RbFe4Pa3O12 (space group Amm2) by r2SCAN+U => formation energy -2.8 eV/atom
BiAu3S3 (space group R3c, No. 161) by r2SCAN+rVV10 => formation energy -0.2 eV/atom
SrTmCuTe3 (space group Cmcm, No. 63) by DFT-PBE => formation energy -1.2 eV/atom
SmPd6In (space group I4/mmm, No. 139) by DFT-r2SCAN => formation energy -0.7 eV/atom
BaSrIr2Sn2 (space group P4/nmm) by DFT-r2SCAN => formation energy -0.5 eV/atom
Tl2MgSnTe4 (space group I-42m, No. 121) by HSEsol => formation energy -0.5 eV/atom
Pd9Te8 (space group Fm-3m, No. 225) by DFT-PBE => formation energy -0.3 eV/atom
NaTl-type LiZn (space group Fd-3m, No. 227) by DFT-PBE => formation energy -0.2 eV/atom
HgV2O6 (space group I4_1, No. 80) by DFT-PBE => formation energy -1.9 eV/atom
CrBr2 (space group Pnnm, No. 58) by r2SCAN+U+rVV10 => formation energy -0.9 eV/atom [expt.: CrBr2 (monoclinic, C2/m): formation enthalpy = -302.1 kJ/mol, or -1.044 eV/atom (298 K)]
Ga3V(OH)12 (space group P1) by r2SCAN+rVV10 => formation energy -1.5 eV/atom
CsInI2 (space group P4/nmm, No. 129) by DFT-HSE06 => formation energy -1.0 eV/atom
Li3RuO4 (space group P2/c, No. 13) by DFT-r2SCAN => formation energy -1.8 eV/atom
CsGeI3 (space group R3m, No. 160) by DFT-r2SCAN => formation energy -0.9 eV/atom
LuRuCdH6 (space group F-43m, No. 216) by DFT-PBEsol => formation energy -0.3 eV/atom
(C12H8Cl)Cl (space group P-1) by r2SCAN+D4 => formation energy 0.1 eV/atom
LiB (space group P6_3/mmc, No. 194) by DFT-PBE => formation energy -0.2 eV/atom
Eu2ReC3H (space group Immm, No. 71) by DFT-r2SCAN => formation energy 0.2 eV/atom
CuMnInSe3 (space group Cm) by DFT-r2SCAN => formation energy -0.7 eV/atom
NaTiVO4 (space group P2_1, No. 4) by r2SCAN+U => formation energy -2.7 eV/atom
V3CN (space group C2/m, No. 12) by DFT-r2SCAN => formation energy -0.9 eV/atom
CoNi (space group Pnma, No. 62) by DFT-PBE => formation energy 0.0 eV/atom
Mn5FeAl2 (space group P-4m2, No. 115) by r2SCAN+rVV10 => formation energy -0.2 eV/atom
KInSn2 (space group I-42d, No. 122) by DFT-r2SCAN => formation energy -0.3 eV/atom
RbPt3AuSn4 (space group Cm, No. 8) by DFT-r2SCAN => formation energy -0.4 eV/atom
Pb3Re2O8F4 (space group C2, No. 5) by r2SCAN+rVV10 => formation energy -2.0 eV/atom
Al3BC3 (space group P63/mmc) by DFT-r2SCAN => formation energy -0.2 eV/atom
AuCrF6 (space group P-1) by r2SCAN+U => formation energy -2.0 eV/atom
Mg2Ni3Ga (space group P-3m1, No. 164), no spin by DFT-r2SCAN => formation energy -0.2 eV/atom
ErWB2 (space group Pnma) by DFT-PBE => formation energy -0.4 eV/atom
Ag3Co2F7 (space group Cm) by r2SCAN+U => formation energy -1.8 eV/atom
Cu3MnO4 (space group C2/m) by r2SCAN+U => formation energy -1.1 eV/atom